{"compound": "Cs₂AgPbF₆", "space_group": "Fm-3m", "method": "TM", "computed band gap [eV]": 0.00}